Simulation summary

Task: estimate the r²SCAN result for ZrRuIrSi2 (I-4m2).
Answer: density ρ 9.447 g/cm³, mean nearest-neighbour (NN) spacing 2.492 Å, lattice parameter along the a axis 4.020 Å, cell parameter along the c axis 9.584 Å and Ir-site bond length averaged over the 4 nearest neighbours 2.355 Å

Task: estimate the r²SCAN result for ordered HgSe0.625Te0.375 (#156).
Answer: density ρ 7.782 g/cm³, mean nearest-neighbour (NN) spacing 2.717 Å, lattice parameter along the a axis 4.475 Å, cell parameter along the c axis 29.31 Å and Hg-site bond length averaged over the 4 nearest neighbours 2.745 Å

Task: estimate the r²SCAN result for Ir5InAl4 (P4/mmm).
Answer: density ρ 13.93 g/cm³, mean nearest-neighbour (NN) spacing 2.595 Å, lattice parameter along the a axis 2.980 Å, cell parameter along the c axis 15.88 Å and In-site bond length averaged over the 14 nearest neighbours 2.975 Å

Q: What does r²SCAN give for HfCu2BaTe4 (#23)?
A: The density ρ is 5.910 g/cm³, the mean nearest-neighbour (NN) spacing is 2.645 Å, the lattice parameter along the a axis is 6.908 Å, the lattice parameter b is 8.518 Å, the cell parameter along the c axis is 9.104 Å and the Te-site bond length averaged over the 2 nearest neighbours is 2.613 Å.

Task: estimate the r²SCAN result for BaLaPt4 (F-43m).
Answer: density ρ 14.25 g/cm³, mean nearest-neighbour (NN) spacing 2.950 Å, lattice parameter along the a axis 7.898 Å and Ba-site bond length averaged over the 16 nearest neighbours 3.311 Å

Task: estimate the r²SCAN result for Mo2TiTaSi4 (#6).
Answer: density ρ 7.635 g/cm³, mean nearest-neighbour (NN) spacing 2.516 Å, lattice parameter along the a axis 4.846 Å, lattice parameter b 3.997 Å, cell parameter along the c axis 5.988 Å and conventional-cell β 91.56 degrees

Q: What does r²SCAN give for ordered Rh2NiAl0.5In2.5 (#139)?
A: The density ρ is 10.08 g/cm³, the mean nearest-neighbour (NN) spacing is 2.689 Å, the lattice parameter along the a axis is 4.380 Å, the cell parameter along the c axis is 19.41 Å and the Rh-site bond length averaged over the 14 nearest neighbours is 2.905 Å.

Q: What does r²SCAN give for In2AuPt (#164)?
A: The density ρ is 12.08 g/cm³, the mean nearest-neighbour (NN) spacing is 2.744 Å, the lattice parameter along the a axis is 4.250 Å, the cell parameter along the c axis is 5.466 Å and the Pt-site bond length averaged over the 8 nearest neighbours is 2.750 Å.

Task: estimate the r²SCAN result for AlMgCu6 (#187).
Answer: density ρ 7.218 g/cm³, mean nearest-neighbour (NN) spacing 2.560 Å, lattice parameter along the a axis 5.200 Å, cell parameter along the c axis 4.249 Å and Mg-site bond length averaged over the 12 nearest neighbours 2.616 Å

Task: estimate the r²SCAN result for ordered TlO3Br0.5Cl0.5 (#160).
Answer: density ρ 5.873 g/cm³, mean nearest-neighbour (NN) spacing 1.857 Å, lattice parameter along the a axis 6.098 Å, average bond length from Cl to its 3 closest atoms 1.498 Å and average bond length from Br to its 3 closest atoms 1.666 Å

Task: estimate the HSE result for ordered Cd0.75Zn0.25O (#215) (+0.5% biaxial strain in the (110) plane).
Answer: density ρ 6.387 g/cm³, mean nearest-neighbour (NN) spacing 2.073 Å, shortest bond length from O to its first coordination sphere 1.999 Å, maximum first-shell O–neighbour separation r_max 2.197 Å and ε_zz (z normal to the (110) plane) -0.566 %

Q: What does r²SCAN give for Sc2CAs (#194)?
A: The density ρ is 4.508 g/cm³, the mean nearest-neighbour (NN) spacing is 2.440 Å, the lattice parameter along the a axis is 3.385 Å, the cell parameter along the c axis is 13.13 Å and the Sc-site bond length averaged over the 3 nearest neighbours is 2.308 Å.

Task: estimate the r2SCAN+rVV10 result for TaMoTiSe6 (#156).
Answer: density ρ 6.868 g/cm³, mean nearest-neighbour (NN) spacing 2.560 Å, lattice parameter along the a axis 3.458 Å, cell parameter along the c axis 18.64 Å and Mo-site bond length averaged over the 6 nearest neighbours 2.562 Å

Task: estimate the rVV10 result for AgCuBr2Cl2 (#5) (remark: not the ground state).
Answer: density ρ 4.430 g/cm³, mean nearest-neighbour (NN) spacing 2.407 Å, lattice parameter along the a axis 13.50 Å, lattice parameter b 7.256 Å, cell parameter along the c axis 7.207 Å and conventional-cell β 121.3 degrees

Task: estimate the r²SCAN result for PbClBr (#129).
Answer: density ρ 5.767 g/cm³, mean nearest-neighbour (NN) spacing 3.097 Å, lattice parameter along the a axis 5.089 Å, cell parameter along the c axis 7.173 Å and Pb-site bond length averaged over the 8 nearest neighbours 3.114 Å

Q: What does r²SCAN give for BiNa3Se4 (#121)?
A: The density ρ is 3.646 g/cm³, the mean nearest-neighbour (NN) spacing is 2.703 Å, the lattice parameter along the a axis is 6.733 Å, the cell parameter along the c axis is 11.93 Å and the Bi-site bond length averaged over the 4 nearest neighbours is 2.591 Å.

Q: What does HSE give for Ge6SiO8 (F-43m)?
A: The density ρ is 4.053 g/cm³, the mean nearest-neighbour (NN) spacing is 1.819 Å, the lattice parameter along the a axis is 9.898 Å and the Ge-site bond length averaged over the 2 nearest neighbours is 1.908 Å.

Q: What does r²SCAN give for RuV3 (#63)?
A: The density ρ is 8.011 g/cm³, the mean nearest-neighbour (NN) spacing is 2.541 Å, the lattice parameter along the a axis is 5.969 Å, the lattice parameter b is 8.390 Å, the cell parameter along the c axis is 4.203 Å and the V-site bond length averaged over the 14 nearest neighbours is 2.744 Å.

Task: estimate the r²SCAN result for Nb6CN5 (#38).
Answer: density ρ 7.642 g/cm³, mean nearest-neighbour (NN) spacing 2.084 Å, lattice parameter along the a axis 5.828 Å, lattice parameter b 9.126 Å, cell parameter along the c axis 5.226 Å and mean first-shell distance ⟨R⟩ for the Nb site 2.153 Å

Task: estimate the r²SCAN result for In2CuAgS4 (#121).
Answer: density ρ 4.822 g/cm³, mean nearest-neighbour (NN) spacing 2.379 Å, lattice parameter along the a axis 5.682 Å, cell parameter along the c axis 11.29 Å and S-site bond length averaged over the 4 nearest neighbours 2.459 Å

Q: What does r²SCAN give for ordered LiCaAs0.5P0.5 (#115)?
A: The density ρ is 2.341 g/cm³, the mean nearest-neighbour (NN) spacing is 2.824 Å, the lattice parameter along the a axis is 4.645 Å, the cell parameter along the c axis is 6.571 Å and the average bond length from Li to its 4 closest atoms is 2.845 Å.

Task: estimate the r²SCAN result for NbMn (Pm-3m).
Answer: density ρ 8.639 g/cm³, mean nearest-neighbour (NN) spacing 2.643 Å, lattice parameter along the a axis 3.052 Å and Nb-site bond length averaged over the 8 nearest neighbours 2.643 Å

Q: What does r²SCAN give for TiNbPd4 (Pmmm)?
A: The density ρ is 10.21 g/cm³, the mean nearest-neighbour (NN) spacing is 2.745 Å, the lattice parameter along the a axis is 2.895 Å, the lattice parameter b is 3.752 Å, the cell parameter along the c axis is 8.482 Å and the Ti-site bond length averaged over the 12 nearest neighbours is 2.777 Å.

Q: What does r²SCAN give for SrAuAs (P-6m2)?
A: The density ρ is 8.015 g/cm³, the mean nearest-neighbour (NN) spacing is 2.836 Å, the lattice parameter along the a axis is 4.481 Å, the cell parameter along the c axis is 12.85 Å and the As-site bond length averaged over the 3 nearest neighbours is 2.588 Å.

Task: estimate the r²SCAN result for AlAu2La (#166).
Answer: density ρ 10.23 g/cm³, mean nearest-neighbour (NN) spacing 2.794 Å, lattice parameter along the a axis 4.413 Å, cell parameter along the c axis 16.16 Å and Au-site bond length averaged over the 10 nearest neighbours 2.995 Å

Q: What does HSE give for Cs2AgBr (P4/mmm)?
A: The density ρ is 4.227 g/cm³, the mean nearest-neighbour (NN) spacing is 3.831 Å, the lattice parameter along the a axis is 4.431 Å, the cell parameter along the c axis is 9.074 Å and the Br-site bond length averaged over the 8 nearest neighbours is 3.791 Å.

Task: estimate the GGA-PBEsol result for ordered Sn0.5Ge0.5Te2 (#112).
Answer: density ρ 5.680 g/cm³, mean nearest-neighbour (NN) spacing 2.640 Å, lattice parameter along the a axis 6.021 Å, cell parameter along the c axis 11.32 Å and average bond length from Te to its 2 closest atoms 2.697 Å

Task: estimate the r²SCAN result for Mo2Ta5 (#166).
Answer: density ρ 15.09 g/cm³, mean nearest-neighbour (NN) spacing 2.728 Å, lattice parameter along the a axis 4.624 Å, cell parameter along the c axis 19.56 Å and Mo-site bond length averaged over the 8 nearest neighbours 2.792 Å

Task: estimate the r²SCAN result for YIn4As5 (I-4m2).
Answer: density ρ 5.182 g/cm³, mean nearest-neighbour (NN) spacing 2.666 Å, lattice parameter along the a axis 4.361 Å, cell parameter along the c axis 31.09 Å and As-site bond length averaged over the 4 nearest neighbours 2.679 Å

Q: What does r²SCAN give for Sn2MgS3 (#164)?
A: The density ρ is 4.422 g/cm³, the mean nearest-neighbour (NN) spacing is 2.778 Å, the lattice parameter along the a axis is 3.962 Å, the cell parameter along the c axis is 9.887 Å and the Mg-site bond length averaged over the 6 nearest neighbours is 2.680 Å.

Task: estimate the r²SCAN result for RaAl2H6 (R3m).
Answer: density ρ 2.886 g/cm³, mean nearest-neighbour (NN) spacing 1.808 Å, lattice parameter along the a axis 5.484 Å, cell parameter along the c axis 18.96 Å and Al-site bond length averaged over the 3 nearest neighbours 1.625 Å

Q: What does r²SCAN give for Ca2SiSe4 (Ama2)?
A: The density ρ is 3.848 g/cm³, the mean nearest-neighbour (NN) spacing is 2.458 Å, the lattice parameter along the a axis is 9.940 Å, the lattice parameter b is 10.30 Å, the cell parameter along the c axis is 7.149 Å and the average Se nearest-neighbor distance is 2.280 Å.